fourth intermediate in the aqueous cleavage of the Si-O bond of Si(NH2)(OH)2-OSiH3 (a cluster model of silicon oxynitride) by H3PO4 with H3O⁺, 3 further explicit waters, etchant at 1 mol/L, its parts already together, associative path; at this point: adduct by B3LYP-D4/C-PCM => Si-O bond distance (bond to the leaving group) 1.652 Å
post-reaction complex for the gas-phase ligand metathesis WO2Cl2 + SiH(CH3)3 → WH(O)2Cl + SiCl(CH3)3, total electron spin 0 by ωB97X-D3(BJ) => silicon–chlorine distance for the bond that the reaction forms 2.13 Å, Si-Cl Mayer bond order (bond formed by the reaction) 0.88
amorphous In-Zn oxide (In:Zn = 1:3), O atom (bonded to 1 In and 3 Zn at 1.92 to 2.13 Å), defect-free, quenched sample 6 by LAK on r2SCAN geometries (remark: such values missed their lab check; a learned potential made the glass; the sign means little, as η is near 1) => ¹⁷O quadrupolar coupling constant C_Q 1.84 MHz
Al3Ti in I4/mmm, free-standing 0.47 nm diameter [110] nanowire, D022 structure, 6 atoms per repeat, as Al4Ti2, 300 K, current along the wire by RPBE on rescaled r2SCAN geometries (remark: not checked against measurements; partly reconstructed from the ideal cut; gapped, so only thermal carriers conduct and the value is very unsure) => G_ball 0.0472 G₀, ballistic conductance normalised to cross-sectional area 0.0205 ×10¹⁵ S/m², ballistic conductance per unit area relative to bulk 0.0429, conductivity normalised by its bulk value at the same constant τ 0.0120
adsorbed RuCl4 on Al-terminated RuAl(100) carrying 16.7 pre-adsorbed H per nm², 1.07 nm² surface supercell by rev-vdW-DF2 (remark: the layer rearranges into a higher form than its reference, and a lower one may exist; it may split as it lands) => net charge of the adsorbed species by Bader analysis -2.46 e, work-function difference between the surface with and without the adsorbate -0.12 eV, highest unscaled harmonic adsorbate frequency ω_max 268 1/cm
reaction SiH3N(CH3)2* → N(CH3)2* + SiH3* on Si-terminated MnP-type RhSi(011) (axes b < a < c) precovered with 7.6 Cl per nm², 1.58 nm² surface supercell by harmonic transition-state theory on RPBE//rev-vdW-DF2 (remark: any barrier to entering the layer is left out; may be too fast, as any rise to the separated fragments isn't counted) => log10 of the probability of reaction per impinging gas molecule at 300 °C, provided the layer does not block it -22.6
Si3H8* → SiH3SiH2SiH2* + H* on the Si-terminated NbSi2(10-12) surface with 3.9 N(CH3)2/nm² preadsorbed, 1.53 nm² surface supercell by rev-vdW-DF2 (remark: this method missed its lab check on clean surfaces' barriers; the layer rearranges into a higher form than its reference, and a lower one may exist; an adsorbate has partly split; an adsorbed state may be short-lived; the surface itself rearranges) => activation barrier for the back reaction starting from separately adsorbed products 0.66 eV
OH-terminated anatase TiO2(001) (4.7 terminal OH nm⁻²), surface O atom (bonded to Ti, and to Zr of the adsorbate; accepting an H bond from O; 0.1 Å above the adsorbate-free surface's top heavy atom) beside reacted ZrCp(NMe2)3 (turned into C11H24N3Zr (with H from the slab, on O)), areal coverage of 0.78 per square nanometer by HSE06 ΔSCF on r2SCAN+rVV10 geometries (remark: its lab check passed, but had no case like this; the real surface's full reconstruction is left out; other products may be lower) => E_B(O 1s) (adsorbate-free surface E_vac = 0, calibrated to one experimental line) 535.23 eV, O 1s binding energy shift relative to the substrate peak -0.52 eV
amorphous SiC:H with a hydrogen content of 42 at.% (simulation cell Si40C44H60), reaction Si-CH3 + H2S → Si-SH + CH4 of one molecule with one Si-CH3 bond, at one typical 1.89 Å bond of the attacked SiC4 unit, leaving-group C attached to 3 H and 1 Si, its other bonds at 111°, 111° and 112° to this one by PBE0-D3(BJ) on r2SCAN+rVV10 geometries (remark: the glass is a bond-switching model) => calculated band gap at Γ of the host cell before the molecule is added 4.67 eV, calculated Γ–Γ gap of the periodic cell at the reactant-complex geometry 4.69 eV, calculated supercell bandgap at the Γ point in the transition state 3.92 eV, calculated supercell band gap at Γ in the product state 4.66 eV
V_O filled by two H in amorphous In-Ga-Zn-O, In:Ga:Zn = 3:1:2, site-averaged value by HSE06 (relaxed in HSE06) + transition-state theory with r2SCAN prefactors (remark: a learned potential made the glass; not checked against measurements; a larger cell would probably lower r2SCAN's barrier at most sites) => log10 of the lowest-barrier reaction rate (per second) from two H on metals to H2 at 100 °C in charge state 0 -2.1, log10 of the lowest-barrier reaction rate (per second) from two H on metals to H2 at 250 °C in charge state 0 2.1, log10 of the lowest-barrier reaction rate (per second) from two H on metals to H2 at 400 °C in charge state 0 4.5
zinc-blende GaAs in F-43m, vacancy of As next to interstitial H, net spin 1 μB at charge +1 and 0 μB at charge 0 by r2SCAN meta-GGA (remark: one charge is never the lowest (negative U); this method missed its lab check) => trap level E_t − E_v (0/+1) 0.12 eV, trap depth E_c − E_t (0/+1) 0.84 eV
a-HfO2 on a-In3GaZn2O8, Hf atom (bonded to 6 O at 2.00 to 2.33 Å; 2.2 Å from the defect's centre; at the interface) at an O vacancy (charge +2; 0.1 Å into the amorphous HfO2 from the interface) in a stack by PBEsol ΔSCF on HSE06 geometries (remark: atoms' shifts narrowly missed their lab check; one small model of the interface; includes a wider rearrangement of the stack; atoms move off their sites; the frozen core made Hf's shifts 21% too large in test molecules) => Hf 4f core-level shift with respect to the mean binding energy in the interior of a-HfO2 without the defect 0.22 eV, Hf 4f initial-state shift with respect to the average binding energy in the interior of the amorphous HfO2 without the defect 0.21 eV, ΔBE(Hf 4f), final-state component, w.r.t. avg. BE inside defect-free a-HfO2 0.01 eV
tantalum heminitride in P-31m, B interstitial migration, B replacing N at rest, the N atom expelled, fastest in-plane direction of (001), 1 bar B2H6 + 1 bar H2, ideal dilute solution, no compound phase by r2SCAN+rVV10 + harmonic transition-state theory on rescaled r2SCAN geometries and vibrations (remark: not checked against measurements; the lowest interstitial has a host atom off its site, which may take a high barrier to reach; in the undisturbed crystal it would dissolve less, bind to vacancies more strongly and perhaps move faster; reaching this path from the most stable site may cost more; beyond the dilute limit, so only a formal value) => log10 permeability in atoms/(m·s) at 100 °C -12.7, log10 permeability in atoms/(m·s) at 400 °C 5.1, log10 permeability in atoms/(m·s) at 800 °C 13.5
abstraction saddle point of the gas-phase reaction Sn(CH3)4 + NH2 → Sn(CH2)(CH3)3 + NH3, reaction path with spin multiplicity 2 by ωB97X-D3(BJ) => distance between the C and H atoms of the bond being broken 1.30 Å, Mayer bond order of the breaking C–H bond 0.56, d(N–H) of the forming bond 1.30 Å, Mayer bond order of the forming N-H bond 0.52
fluorinated α-Al2O3(0001) with 15.3×10¹⁴ F/cm², reaction Al(CH3COO)3* → Al vacancy + Al(CH3COO)3(g) at a top Al atom (originally bonded to 3 O and 3 F), surface unit cell of 1.37 nm² by HSE06-D3(BJ)//r2SCAN+rVV10 (remark: not checked against measurements) => energy to desorb the etch product 2.93 eV
α-cristobalite SiO2(101) with 4.9 single silanols per nm², band of the C-C stretch of CH3 bonded to C (mixed with the N-C stretch of CH3 bonded to N; the higher in wavenumber of 2 such; 3 modes per cell) at the reacting site after the step O-H* + Hf(NEtMe)4 → O-Hf(NEtMe)3* + HNEtMe, 1.6 nm² cell by rev-vdW-DF2 (remark: not checked against measurements; the product may have lower forms) => out-of-plane IR intensity per cell 270 km/mol
amorphous Zn2SiO4, reaction Si-O + H2 → Si-H + H-O of one molecule with one Si-O bond, at one 1.62 Å bond picked for a low transition state, with the attacked Si bonded to 4 O, and the leaving O to 1 Si and 2 Zn at angles of 120° and 141° to the bond by r2SCAN+rVV10 (remark: not checked against measurements; a learned potential made the glass; the search is unsure in glasses with a metal) => energy of the pre-reaction complex relative to the gas-phase molecule and the bare glass 0.42 eV
magnesia in Fm-3m, Rh_Mg, ground-state configuration in each charge state by HSE06 hybrid DFT (remark: the supercell may bias an open shell's anisotropy; not checked against measurements) => biaxial strain coefficient of the formation energy ((001) plane, tensile strain positive) in charge state -1, Fermi energy at the valence-band maximum -128 meV/%, strain coefficient of the formation energy for uniaxial stress along [110], tension positive, charge state q = -1, E_F = VBM -61 meV/%
I-adsorbed Ir(100) (θ = 0.9 I/nm², initially adsorbate-free surface), surface unit cell of 1.18 nm² by r2SCAN+rVV10 => mean net atomic charge (Bader) of added I with 4 Ir neighbours 0.09 e, ⟨d(I–Ir)⟩ for added I bonded to 4 Ir 2.734 Å
rutile stannic oxide in P42/mnm, vanadium substituting for Sn, spin magnetic moments of 0 and 1 μB in charge states +1 and 0, respectively by DD-r2SCAN + one-dimensional multiphonon theory with HSE06 coupling (remark: other routes probably dominate; depends on where the coupling is taken; such values missed their lab check badly, and real capture can be far faster) => σ_n(T = 300 K) for direct multiphonon capture of an electron at a defect of charge +1 1.9e-19 cm²
(Zn, Ta) co-doped rutile TiO2 with 2 Zn and 4 Ta on Ti sites in 12 formula units, lowest arrangement found, stress-free, space group Cmmm, the ideal rutile cell's axes a ≤ b by r2SCAN+rVV10 (remark: not checked against measurements) => lattice parameter a 4.648 Å, lattice parameter b 4.648 Å, lattice parameter c 3.019 Å, volume per f.u. 32.61 Å³, largest departure of a unit-cell angle from 90° 0.3 °
niobium(IV) carbide in Fm-3m, Zr_Nb by RPBE on r2SCAN geometries (remark: not checked against measurements; the ideal crystal is unstable in this method) => dissolution energy of Zr with elemental bulk Zr and Nb as reference states -0.67 eV
zinc-blende boron monoarsenide, Au_i by r2SCAN meta-GGA => Bader charge of the Au atom in charge state +1 -0.35 e, Bader charge of the Au atom in charge state 0 -0.39 e, Bader charge of the Au atom in charge state -1 -0.50 e
amorphous In-Ga-Zn oxide (In:Ga:Zn = 10:1:1), H atom (neighbours Zn at 1.85 Å (which has 5 O), Ga at 1.97 Å (4 O), In at 2.08 Å (5 O); nearest O at 2.44 and 2.48 Å) at interstitial H (charge -1; as H on metal; nearest metals Zn at 1.9 Å, Ga at 2.0 Å, In at 2.1 Å, In at 3.1 Å and In at 3.1 Å) by LAK on r2SCAN geometries (remark: such values missed their lab check, which had only other elements; a learned potential made the glass; usually not the lowest form at this charge; the sign means little, as η is near 1) => ²H quadrupole coupling constant C_Q -0.021 MHz, quadrupolar asymmetry parameter η_Q 0.93